amorphous InGaZnO4 (cooled at 270 K/ps), In atom (with a share of the trapped electrons; neighbours O at 2.08, 2.10 and 2.23 Å; nearest metal Zn at 2.66 Å; 1.57 Å from the defect) at an O vacancy with one H 3.5 Å away (charge -1; as H on metal; the missing O was bonded to 1 In and 3 Zn; the metals nearest to the vacant site are In at 1.6 Å, In at 1.8 Å, Zn at 2.0 Å, Zn at 3.6 Å and In at 3.9 Å)
functional: HSE06 on r²SCAN geometries
remark: such values missed their lab check, which had only other elements; a learned potential made the glass; metals trap two of the electrons, and in HSE06 such forms are almost never as stable as charge +1; includes a lasting rearrangement of the glass
¹¹⁵In quadrupolar coupling constant C_Q: 346 MHz
asymmetry ηQ of the quadrupole coupling tensor: 0.88

amorphous oxide of In and Ga in the atomic ratio 2:1, In atom (bonded to 5 O and 1 H; to 5 O without the defect; 1.98 Å from the defect) at interstitial H (charge -1; as H on metal; nearest metals In at 1.8 Å, In at 2.0 Å, Ga at 2.7 Å, In at 3.5 Å and In at 3.6 Å)
functional: LAK on r²SCAN geometries
remark: such values missed their lab check, which had only other elements; a learned potential made the glass; usually not the lowest form at this charge; includes a lasting rearrangement of the glass
¹¹⁵In quadrupolar coupling constant C_Q: -220 MHz

amorphous oxide of In and Ga in the atomic ratio 1:2, In atom (bonded to 6 O at 2.11 to 2.41 Å), non-defective cell, melt-quench realization 7
functional: HSE06 on r²SCAN geometries
remark: such values missed their lab check, which had only other elements; a learned potential made the glass; the sign means little, as η is near 1
¹¹⁵In quadrupolar coupling constant C_Q: -146 MHz

non-crystalline In–Ga–Zn oxide with [In]:[Ga]:[Zn] = 10:1:1, In atom (bonded to 5 O; to 4 O without the defect; 3.14 Å from the defect) at an O vacancy with one H 2.3 Å away (charge -1; as H on metal; the missing O was bonded to 3 In; the metals nearest to the vacant site are In at 1.5 Å, In at 1.9 Å, In at 2.3 Å, In at 3.1 Å and In at 3.5 Å)
functional: LAK on r²SCAN geometries
remark: such values missed their lab check, which had only other elements; a learned potential made the glass; it may ionize in a larger cell; metals trap two of the electrons, and in HSE06 such forms are almost never as stable as charge +1
¹¹⁵In quadrupolar coupling constant C_Q: 255 MHz

amorphous oxide of In and Zn in the atomic ratio 5:1, In atom (bonded to 5 O; 3.41 Å from the defect) at interstitial H (charge -1; as a hydroxyl; nearest metals Zn at 2.2 Å, In at 2.3 Å, In at 2.6 Å, In at 2.8 Å and In at 3.4 Å)
functional: DFT-r2SCAN
remark: such values missed their lab check, which had only other elements; a learned potential made the glass; it may ionize in a larger cell; metals trap two of the electrons, and in HSE06 such forms are almost never as stable as charge +1
¹¹⁵In quadrupolar coupling constant C_Q: -65 MHz
asymmetry ηQ of the quadrupole coupling tensor: 0.20

amorphous oxide of In and Zn in the atomic ratio 1:2, In atom (bonded to 6 O; 3.75 Å from the defect) at an O vacancy holding one H (charge +1; as H on metal; the missing O was bonded to 1 In and 3 Zn; nearest metals Zn at 1.7 Å, Zn at 2.0 Å, Zn at 2.3 Å, In at 2.8 Å and In at 3.1 Å)
functional: DFT-r2SCAN
remark: such values missed their lab check, which had only other elements; a learned potential made the glass; includes a lasting rearrangement of the glass
¹¹⁵In quadrupolar coupling constant C_Q: -127 MHz
asymmetry ηQ of the quadrupole coupling tensor: 0.51

amorphous oxide of In and Ga in the atomic ratio 1:1, In atom (bonded to 4 O at 2.01 to 2.15 Å), non-defective cell, melt-quench realization 6
functional: HSE06 on r²SCAN geometries
remark: such values missed their lab check, which had only other elements; a learned potential made the glass
¹¹⁵In quadrupolar coupling constant C_Q: 349 MHz

amorphous form of In2O3, In atom (bonded to 6 O; 3.74 Å from the defect) at an O vacancy (charge +2; the missing O was bonded to 4 In; nearest metals In at 2.1 Å, In at 2.3 Å, In at 2.6 Å, In at 2.7 Å and In at 3.3 Å)
functional: LAK on r²SCAN geometries
remark: such values missed their lab check, which had only other elements; a learned potential made the glass
¹¹⁵In quadrupolar coupling constant C_Q: 171 MHz

non-crystalline In–Ga–Zn oxide with [In]:[Ga]:[Zn] = 3:1:1, In atom (bonded to 5 O; 3.84 Å from the defect) at an O vacancy (charge +2; the missing O was bonded to 3 In; nearest metals In at 2.2 Å, In at 2.5 Å, In at 3.1 Å, Ga at 3.5 Å and In at 3.5 Å)
functional: LAK on r²SCAN geometries
remark: such values missed their lab check, which had only other elements; a learned potential made the glass
¹¹⁵In quadrupolar coupling constant C_Q: -248 MHz

amorphous oxide of In and Zn in the atomic ratio 2:1, In atom (neighbours O at 2.03, 2.06, 2.09 and 2.10 Å; nearest metal Zn at 2.94 Å; 3.07 Å from the defect) at interstitial H (charge +1; as a hydroxyl; nearest metals In at 2.6 Å, In at 2.7 Å, In at 3.0 Å, In at 3.1 Å and In at 3.1 Å)
functional: LAK on r²SCAN geometries
remark: such values missed their lab check, which had only other elements; a learned potential made the glass; includes a lasting rearrangement of the glass
¹¹⁵In quadrupolar coupling constant C_Q: 218 MHz
asymmetry ηQ of the quadrupole coupling tensor: 0.88

amorphous oxide of In and Ga in the atomic ratio 1:5, In atom (bonded to 6 O at 2.07 to 2.36 Å), non-defective cell, melt-quench realization 3
functional: HSE06 on r²SCAN geometries
remark: such values missed their lab check, which had only other elements; a learned potential made the glass; the sign means little, as η is near 1
¹¹⁵In quadrupolar coupling constant C_Q: -185 MHz

amorphous In-Ga-Zn oxide (In:Ga:Zn = 1:3:6), In atom (bonded to 5 O; 3.73 Å from the defect) at an O vacancy with one H 4.0 Å away (charge -1; as H on metal; the missing O was bonded to 2 Ga and 2 Zn; the metals nearest to the vacant site are Ga at 1.3 Å, Zn at 1.8 Å, Zn at 2.0 Å, Zn at 3.1 Å and Ga at 3.6 Å)
functional: HSE06 on r²SCAN geometries
remark: such values missed their lab check, which had only other elements; a learned potential made the glass; metals trap two of the electrons, and in HSE06 such forms are almost never as stable as charge +1; includes a lasting rearrangement of the glass
¹¹⁵In quadrupolar coupling constant C_Q: 264 MHz